Computed values

formula & symmetry & functional & lowest zone-center optical phonon frequency (negative if imaginary) [cm^-1] \\
\hline
K2InBiI6 & No. 148 & PET-MAD-S 1.6+D3(BJ) (machine-learned potential) & 30.12 \\